Calculations on PdPtIn2 (space group Fm-3m) with DFT-r2SCAN yield an imaginary part of the interband dielectric function at 3 eV of 10 and an imaginary part of the interband dielectric function at 5 eV of 7.2. Calculations on C9H10N4O4 (space group P-1) with r²SCAN+rVV10 yield a mean atoms-in-molecules (AIM) charge on C of 0.20 e, a mean atoms-in-molecules (AIM) charge on H of 0.13 e, a mean atoms-in-molecules (AIM) charge on O of -0.50 e and a mean atoms-in-molecules (AIM) charge on N of -0.27 e. Calculations on ScMo2Al (space group P4mm) with DFT-r2SCAN yield a worst-axis ρ_0λ of 55.3 ×10⁻¹⁶ Ω m². With DFT-r2SCAN, we obtain for Al3IrSr2 (space group P63/mmc) a mean atoms-in-molecules (AIM) charge on Sr of 1.25 e, a mean atoms-in-molecules (AIM) charge on Ir of -3.75 e and a mean atoms-in-molecules (AIM) charge on Al of 0.42 e. With r²SCAN+U, we obtain for BaCoSe2O8 (space group R-3) an in-plane (ab) electron effective mass of 0.51 m0 and an electron m* (∥ c) of 0.65 m0. With DFT-r2SCAN, we obtain for Ga3Pd2Sr2 (space group C2/m) a bulk modulus K of 65 GPa. With DFT-r2SCAN, we obtain for Sn23Rh6Y7 (space group P-3m1) a Fermi-level DOS projected onto Y 4d orbitals (per eV per Y atom) of 0.24, a Fermi-level DOS projected onto Rh 4d orbitals (per eV per Rh atom) of 0.21, a Fermi-level DOS projected onto Sn 5s orbitals (per eV per Sn atom) of 0.032 and a Fermi-level DOS projected onto Sn 5p orbitals (per eV per Sn atom) of 0.14. Calculations on SrAs2P (space group C2/m) with DFT-r2SCAN yield an imaginary part of the interband dielectric function at 0.5 eV of 1.1, an imaginary part of the interband dielectric function at 0.75 eV of 1.0, an imaginary part of the interband dielectric function at 1 eV of 1.8, an imaginary part of the interband dielectric function at 1.25 eV of 3.9, an imaginary part of the interband dielectric function at 1.5 eV of 4.5 and an imaginary part of the interband dielectric function at 2 eV of 6.7. With r²SCAN+rVV10 shifted to the HSE06 gap, we obtain for lead(II) oxide (space group P63mc) a calculated onset–gap separation (E_onset − E_gap) of 0.58 eV, a threshold energy for direct absorption of 10 per micrometer of 3.48 eV, an α_dir(589 nm) of 0.00 per μm and a maximum theoretical PV efficiency for a 0.5-micrometer-thick absorber (direct absorption only) of 4.1 %. With DFT-r2SCAN, we obtain for W3RuK2O12 (space group R-3m) an unsigned on-site spin magnetic moment (Ru, w/ SOC) of 1.11 μ_B. With r²SCAN+rVV10, we obtain for PbScInBr6 (space group P312) a formation energy from the elements of -1.34 eV/atom. Calculations on NbCoRuSn (space group F-43m) with DFT-r2SCAN yield a net magnetic moment μ of 0.50 μB per atom. With DFT-r2SCAN, we obtain for Ag4La3Si2 (space group C2/m) a lightness in the CIE L*a*b* color space of 75, a CIE 1976 a* coordinate of 2, a b* (CIELAB color) of 3 and a metric chroma C*_ab of 4. With DFT-HSE06, we obtain for C8H5F3O2 (space group P21/c) a calculated band gap of 4.46 eV. With r²SCAN+U+rVV10 shifted to the HSE06 gap, we obtain for VInTl2Cl6 (space group P-1) a static refractive index n(0) of 2.12, a high-frequency relative permittivity of 4.51, an index of refraction n for 589 nm light of 2.42, a long-wavelength birefringence of 0.072, a birefringence Δn at 589 nm of 0.512 and a threshold energy for direct absorption of 1 per micrometer of 2.01 eV. Calculations on MgZr2Zn2 (space group Cmmm) with DFT-r2SCAN yield a ħω_p of 3.41 eV, a root-mean-square Fermi velocity of 3.46 ×10⁵ m/s, a product of resistivity and mean free path of 15.4 ×10⁻¹⁶ Ω m², a ħω_p,min of 3.02 eV, a plasma frequency along the direction where it is highest of 3.77 eV and a ρ × λ (best axis) of 13.7 ×10⁻¹⁶ Ω m². With DFT-HSE06, we obtain for ZrBa4As4 (space group P42/nmc) a calculated band gap of 1.46 eV. With DFT-r2SCAN, we obtain for Ba3Ag2Sn2 (space group C2/m) a bare intraband plasma frequency ħω_p of 2.34 eV, an unscreened plasma energy (minimum over polarisation directions) of 1.22 eV, a lowest plasmon excitation energy of 9.67 eV, a total solar absorptance of an opaque surface of 56 %, a T_vis of a 10 nm film of 33 % and a spectral width of the hyperbolic regime of 0.16 eV. With r²SCAN+rVV10, we obtain for potassium dichloroargentate (space group P21/c) a m_e* of 0.48 m0. Calculations on C7H5N3S2 (space group P21/c) with r²SCAN+rVV10 yield a formation energy from the elements of 0.08 eV/atom. With r²SCAN shifted to the HSE06 gap, we obtain for ordered Ag2Te0.75Se0.25 (space group P1) a static refractive index n(0) of 3.58, a high-frequency relative permittivity of 12.9, an index of refraction n for 589 nm light of 4.33, a long-wavelength birefringence of 0.166, a birefringence Δn at 589 nm of 0.616 and a threshold energy for direct absorption of 1 per micrometer of 0.75 eV. With r²SCAN+SOC, we obtain for AuRbCsH3 (space group P63/mmc) a VB spin splitting of 0.00 meV, a valence-band spin-splitting constant of 0.00 eV Å, a spin-orbit-induced spin splitting in the conduction band of 0.00 meV and a k-linear conduction-band spin-splitting coefficient of 0.00 eV Å. With DFT-r2SCAN, we obtain for IrNi2 (space group Cmcm) an unsigned on-site spin magnetic moment (Ir, w/ SOC) of 0.36 μ_B and a total spin magnetic moment with spin-orbit coupling of 1.85 μB per formula unit. Calculations on Sb3TeS6 (space group P21/m) with r²SCAN+rVV10 yield a 3p-projected electron count per S site in the occupied bands of 4.6 and a centre of gravity of the occupied S 3p states with respect to the Fermi energy of -3.80 eV. With DFT-r2SCAN, we obtain for Cu3MnSe2S2 (space group C2) a Fermi-level DOS projected onto Cu 3d orbitals (per eV per Cu atom) of 0.46, a Fermi-level DOS projected onto Mn 3d orbitals (per eV per Mn atom) of 0.40, a Fermi-level DOS projected onto Se 4p orbitals (per eV per Se atom) of 0.63 and a Fermi-level DOS projected onto S 3p orbitals (per eV per S atom) of 0.49. Calculations on BiRbO2 (space group C2/c) with DFT-r2SCAN yield a shear elastic modulus of 15.6 GPa, a Young modulus of 39.4 GPa, a Poisson's ratio of 0.26, a density of 6.34 g/cm3, a K of 22.6 GPa and an elastic anisotropy index Aᵁ of 2.4. Calculations on ZnWTi (space group P4/nmm) with DFT-r2SCAN yield a mean atoms-in-molecules (AIM) charge on Ti of 1.19 e, a mean atoms-in-molecules (AIM) charge on W of -0.70 e and a mean atoms-in-molecules (AIM) charge on Zn of -0.49 e. With DFT-r2SCAN, we obtain for K2SeF6 (space group P-3m1) a calculated smallest direct band-gap energy E_g,dir of 4.73 eV. Calculations on BiPd2Sc2 (space group P4/mbm) with DFT-r2SCAN yield an absorption cross section per unit volume of a small sphere in water from 400 to 700 nm of 15 μm²/μm³ and an absorption cross section per unit volume of a small sphere in water from 700 to 1350 nm of 4.1 μm²/μm³. With r²SCAN+rVV10, we obtain for C13H9NO4 (space group P-1) a 2p-projected electron count per C site in the occupied bands of 2.6, a VBM-referenced center of mass of the occupied C 2p partial DOS of -5.79 eV, a 1s-projected electron count per H site in the occupied bands of 0.7, a VBM-referenced center of mass of the occupied H 1s partial DOS of -6.49 eV, a 2p-projected electron count per O site in the occupied bands of 4.2 and a VBM-referenced center of mass of the occupied O 2p partial DOS of -5.17 eV. With r²SCAN+rVV10, we obtain for SnCaCs2Cl6 (space group Fm-3m) a 5p-projected electron count per Cs site in the occupied bands of 6.0, a VBM-referenced center of mass of the occupied Cs 5p partial DOS of -7.52 eV, a 5s-projected electron count per Sn site in the occupied bands of 1.9, a VBM-referenced center of mass of the occupied Sn 5s partial DOS of -4.24 eV, a 5p-projected electron count per Sn site in the occupied bands of 1.3 and a 3p-projected electron count per Cl site in the occupied bands of 5.7. With DFT-r2SCAN, we obtain for Pd21Mg2P6 (space group Fm-3m) a ħω_p of 2.58 eV, a root-mean-square Fermi velocity of 3.64 ×10⁵ m/s and a product of resistivity and mean free path of 31.1 ×10⁻¹⁶ Ω m².